Calculated properties

Task: estimate the DFT (r2SCAN) result for In<sub>2</sub>SiClF<sub>5</sub> (space group I4mm).
Answer: formation energy per atom -2.5 eV atom⁻¹

Task: estimate the DFT (r2SCAN) result for Cu8Zn2Al (space group Immm).
Answer: formation energy per atom 0.0 eV atom⁻¹

Q: What does r2SCAN+rVV10 give for UI2Br4 (space group P-1)?
A: The formation energy per atom is -1.1 eV atom⁻¹.

Task: estimate the r2SCAN+rVV10 result for Ba<sub>2</sub>ScHfSe<sub>6</sub> (space group Fm-3m).
Answer: formation energy per atom -1.9 eV atom⁻¹

Q: What does DFT (r2SCAN) give for BaCa<sub>2</sub>F<sub>6</sub> (space group C2/m)?
A: The formation energy per atom is -4.1 eV atom⁻¹.

Task: estimate the DFT (r2SCAN) result for Sc<sub>6</sub>FeBi<sub>2</sub> (space group P-62m).
Answer: formation energy per atom -0.5 eV atom⁻¹

Q: What does DFT (r2SCAN) give for CaZnAl<sub>2</sub> (space group Cmcm)?
A: The formation energy per atom is -0.3 eV atom⁻¹.

Q: What does DFT (r2SCAN) give for Cr<sub>4</sub>GaAlC<sub>2</sub> (space group P-6m2)?
A: The formation energy per atom is -0.1 eV atom⁻¹.